Relaxed structures from a DFT study of the reaction AlH3(N(CH3)3)* → AlH2(N(CH3)3)* + H* on Al-terminated Al3Ta(110) precovered with 8.6 CH3O per nm²

They can include metastable forms and reference structures, such as a clean host or a free molecule. Learned potentials proposed many of the starting structures, and made any amorphous part.

A slab (Al66C12H36O12Ta18), relaxed in rev-vdW-DF2 with the first 48 atoms held:
144
Lattice="10.8783 0 0 -2.7196 12.8247 0 0 0 27.5" pbc="T T F"
Al 1.36 2.138 6
Al 4.079 2.138 6
Al 6.799 2.138 6
Al 9.518 2.138 6
Al -1.36 6.412 6
Al 1.36 6.412 6
Al 4.079 6.412 6
Al 6.799 6.412 6
Al -1.36 10.687 6
Al 1.36 10.687 6
Al 4.079 10.687 6
Al 6.799 10.687 6
Al 0 0 7.36
Ta 2.72 0 7.36
Al 5.439 0 7.36
Ta 8.159 0 7.36
Ta 0 4.275 7.36
Al 2.72 4.275 7.36
Ta 5.439 4.275 7.36
Al 8.159 4.275 7.36
Al 0 8.55 7.36
Ta 2.72 8.55 7.36
Al 5.439 8.55 7.36
Ta 8.159 8.55 7.36
Al 1.36 2.138 8.72
Al 4.079 2.138 8.72
Al 6.799 2.138 8.72
Al 9.518 2.138 8.72
Al -1.36 6.412 8.72
Al 1.36 6.412 8.72
Al 4.079 6.412 8.72
Al 6.799 6.412 8.72
Al -1.36 10.687 8.72
Al 1.36 10.687 8.72
Al 4.079 10.687 8.72
Al 6.799 10.687 8.72
Ta 0 0 10.079
Al 2.72 0 10.079
Ta 5.439 0 10.079
Al 8.159 0 10.079
Al 0 4.275 10.079
Ta 2.72 4.275 10.079
Al 5.439 4.275 10.079
Ta 8.159 4.275 10.079
Ta 0 8.55 10.079
Al 2.72 8.55 10.079
Ta 5.439 8.55 10.079
Al 8.159 8.55 10.079
Al 4.063 2.135 11.379
Al 9.54 2.151 11.383
Al 4.086 6.432 11.444
Al -1.363 10.664 11.409
Al 6.803 2.153 11.464
Al 1.348 6.433 11.467
Al 6.809 6.395 11.451
Al 9.501 6.407 11.465
Al 1.381 10.688 11.452
Al 4.099 10.715 11.482
Al 1.386 2.134 11.611
Al 6.804 10.699 11.58
Ta 5.405 4.251 12.714
Ta 8.163 8.519 12.722
Ta 2.727 8.574 12.708
Ta 0.039 12.745 12.677
Ta 8.203 0.061 12.799
Ta -0.009 4.32 12.78
Al 2.723 4.363 12.831
Al 0.064 0.055 12.891
Al 8.121 4.246 12.904
Al 5.427 8.539 12.899
Al 0.004 8.569 12.867
Al 5.452 0.073 12.96
Al 3.9 2.195 13.98
Al 9.574 2.17 13.979
Al -1.311 10.786 14.106
Al 4.067 6.415 14.215
Al 6.791 6.392 14.244
Al 9.488 6.505 14.231
Al 1.366 10.602 14.235
Al 6.741 2.199 14.282
Al 1.297 6.477 14.312
Al 4.12 10.655 14.255
O 7.957 10.1 14.785
Al 6.651 11.627 14.99
Al 1.078 3.432 15.076
O 2.702 2.509 15.411
O 8.182 6.038 15.473
O 5.425 6.568 15.544
O -0.08 6.87 15.531
O -0.108 10.34 15.486
O 2.687 11.024 15.473
O 2.703 6.322 15.55
O 5.333 10.495 15.691
H 7.181 8.559 15.941
H 8.957 8.764 16.028
C 7.999 9.288 15.99
H 4.772 0.091 16.098
O 6.557 2.324 16.052
H 7.806 4.084 16.09
H 5.741 4.63 16.321
H 2.191 8.213 16.312
H 3.787 12.565 16.302
H 9.485 4.669 16.351
C 8.421 4.941 16.384
C 2.781 12.139 16.373
O 7.441 12.38 16.36
C 5.412 5.629 16.648
C 2.767 7.318 16.598
H 4.359 2.418 16.689
O 0.702 3.9 16.722
H 3.807 7.622 16.748
H -0.14 12.056 16.696
H 8.134 1.17 16.804
C 3.26 2.457 16.753
C -0.138 10.954 16.782
C -0.239 7.095 16.934
H 7.883 9.932 16.873
H 4.394 5.538 17.047
C 5.069 10.027 17.02
C 7.327 1.857 17.13
H -1.309 7.096 17.182
H 0.189 8.069 17.215
H 5.549 9.051 17.187
H 3.986 9.914 17.158
H 2.881 1.559 17.267
H 2.95 3.353 17.307
H -1.043 10.644 17.321
H 8.153 5.255 17.405
H 6.077 6.011 17.436
H 0.742 10.631 17.356
H 2.596 11.801 17.406
H 10.256 2.491 17.518
H 0.253 6.283 17.491
H 2.369 6.881 17.524
H 7.805 2.697 17.671
C 7.584 12.43 17.744
C 0.16 3.212 17.82
H 5.45 10.752 17.754
H 6.692 1.327 17.866
H 0.361 0.13 18.016
H 9.471 0.154 18.23
H 7.628 11.427 18.22
H 0.932 2.648 18.38
H -0.3 3.929 18.526
